{"compound": "near-interface C dangling bond with three Si neighbours in SiO2 on the polar 4H-SiC surfaces", "system": "0.8 Å into the 4H-SiC from interface 2, the C face, (000-1), of 4H-SiC against SiO2, total charge 0, reaction: C-H + HCl → C-Cl + H2", "method": "r2SCAN", "remark": "one path at one site in one model; an end point may not be fully relaxed; the reactants have a lower arrangement; not checked against measurements", "IS energy vs. isolated neutral passivated site + HCl(g) [eV]": 0.46}
{"compound": "SiO2 on biaxially strained Si0.75Ge0.25(001) (in-plane lattice constant of Si)", "system": "Si dangling bond (backed by two Si and one Ge, a model of the Pb1 centre) near the interface, 1.0 Å into the Si0.75Ge0.25 from interface 1, total charge 0, reaction: Si-H + HCl → Si-Cl + H2", "method": "HSE06", "remark": "one path at one site in one model; not checked against measurements", "IS energy vs. isolated neutral passivated site + HCl(g) [eV]": 0.87, "transition state (TS) energy with the non-interacting neutral passivated defect and HCl gas molecule as the reference [eV]": 2.05, "FS energy vs. lone neutral passivated center and HCl(g) [eV]": 1.13, "ΔE of reaction, isolated reactants to isolated products [eV]": 0.29}
{"compound": "Si dangling bond with three Si back-bonds in the near-interface region of Si(001) covered by HfSiO4", "system": "0.6 Å into the Si from interface 1, the upper (001) face of Si against HfSiO4, total charge 0, reaction: Si-H + HCl → Si-Cl + H2", "method": "HISS", "remark": "one path at one site in one model; not checked against measurements", "IS energy vs. isolated neutral passivated site + HCl(g) [eV]": 0.94, "transition state (TS) energy with the non-interacting neutral passivated defect and HCl gas molecule as the reference [eV]": 1.46, "FS energy vs. lone neutral passivated center and HCl(g) [eV]": 0.19, "ΔE of reaction, isolated reactants to isolated products [eV]": 0.04}